{"formula": "PdPuOTe2", "sg": "P4/nmm", "xc": "DFT (r2SCAN)", "Pd 4d projected DOS at the Fermi level (states/eV per Pd atom)": 0.32, "Pu 6d projected DOS at the Fermi level (states/eV per Pu atom)": 0.11, "Pu 5f projected DOS at the Fermi level (states/eV per Pu atom)": 3.16, "O 2p projected DOS at the Fermi level (states/eV per O atom)": 0.067, "Te 5s projected DOS at the Fermi level (states/eV per Te atom)": 0.025, "Te 5p projected DOS at the Fermi level (states/eV per Te atom)": 0.44}